* In$_{2}$B$_{2}$Al$_{3}$As$_{7}$ (R3m, rhombohedral), -3% biaxial strain in the (0001) plane: LAK R(589 nm) 30.23 %, refractive index n (λ = 589 nm) 3.413, 589 nm extinction coefficient 0.304, refractive index n (λ = 193 nm) 1.547, 193 nm extinction coefficient 2.781
* Hf$_{3}$IrHg$_{2}$Al$_{3}$ (P-62m, hexagonal), at 12 GPa: SCAN+rVV10 R(589 nm) 49.52 %, refractive index n (λ = 589 nm) 3.852, 589 nm extinction coefficient 2.642, refractive index n (λ = 193 nm) 1.794, 193 nm extinction coefficient 2.259
* Ir$_{2}$NiCuAl$_{6}$ (Amm2, orthorhombic), at 10 GPa: PBEsol R(589 nm) 43.92 %, refractive index n (λ = 589 nm) 3.064, 589 nm extinction coefficient 2.310, refractive index n (λ = 193 nm) 1.920, 193 nm extinction coefficient 2.410
* Hf$_{3}$Ta$_{2}$WN$_{6}$ (P3m1, trigonal), +3% uniaxial strain along [11-20]: r2SCAN (remark: doubtful: two programs disagree under PBEsol) R(589 nm) 40.58 %, 589 nm extinction coefficient 2.073, 193 nm extinction coefficient 1.573
* CuAuAgIn (Pmm2, orthorhombic): SOGGA11 R(589 nm) 59.08 %, 589 nm extinction coefficient 3.069, refractive index n (λ = 193 nm) 1.128, 193 nm extinction coefficient 1.500
* Ba$_{3}$ZnO$_{4}$ (Amm2, orthorhombic): HSE06 R(589 nm) 9.180 %, refractive index n (λ = 589 nm) 1.869, 589 nm extinction coefficient 0.000, refractive index n (λ = 193 nm) 2.263, 193 nm extinction coefficient 0.710
* Nb2VSi2 (P4/mbm): PBEsol R(589 nm) 52.92 %, refractive index n (λ = 589 nm) 3.383, refractive index n (λ = 193 nm) 2.030, 193 nm extinction coefficient 2.168
* bcc Cr, -1% biaxial strain in the (001) plane: PBEsol R(589 nm) 62.34 %, refractive index n (λ = 589 nm) 4.512, refractive index n (λ = 193 nm) 0.703 [lab value: unstrained Cr (Im-3m): refractive index 3.18 (at 563.5 nm)]
* Nb3MoRu2 (P4/mmm), +0.75% uniaxial strain along [001]: WC R(589 nm) 65.63 %, refractive index n (λ = 589 nm) 4.095, 589 nm extinction coefficient 4.658, refractive index n (λ = 193 nm) 0.867, 193 nm extinction coefficient 2.996
* Au, +1.5% biaxial strain in the (111) plane: PBEsol (remark: doubtful: two programs disagree under PBEsol) R(589 nm) 65.25 %, refractive index n (λ = 589 nm) 1.046, 589 nm extinction coefficient 2.802, refractive index n (λ = 193 nm) 1.585 [lab value: unstrained Au (fcc, Fm-3m): refractive index 0.179 (at 1000 nm)]
* Ru$_{6}$Al$_{4}$SiGe (C2/m, monoclinic): PBEsol R(589 nm) 31.89 %, refractive index n (λ = 589 nm) 2.754, 589 nm extinction coefficient 1.442, refractive index n (λ = 193 nm) 2.851, 193 nm extinction coefficient 1.554
* Zr$_{4}$B$_{3}$C (Pm-3m, cubic): r2SCAN R(589 nm) 48.43 %, 193 nm extinction coefficient 2.117
* MgLa$_{2}$ZrO$_{6}$ (R-3, rhombohedral), +1% biaxial strain in the (0001) plane: HSE06+BSE R(589 nm) 13.40 %, refractive index n (λ = 589 nm) 2.155
* Cu$_{4}$Al (P2$_{1}$3, cubic), +3% biaxial strain in the (001) plane: PBEsol+D3(BJ) R(589 nm) 67.55 %, refractive index n (λ = 589 nm) 2.378, refractive index n (λ = 193 nm) 1.065, 193 nm extinction coefficient 1.782
* NiRu$_{7}$ (P-6m2, hexagonal), -1.5% biaxial strain in the (10-10) plane: r2SCAN R(589 nm) 69.55 %, refractive index n (λ = 589 nm) 4.912, 589 nm extinction coefficient 5.438, refractive index n (λ = 193 nm) 0.789, 193 nm extinction coefficient 2.706
* Ca$_{2}$SnBiO$_{6}$ (R3, rhombohedral): mTASK R(589 nm) 13.74 %, refractive index n (λ = 589 nm) 2.176, 589 nm extinction coefficient 0.064, refractive index n (λ = 193 nm) 2.111, 193 nm extinction coefficient 0.613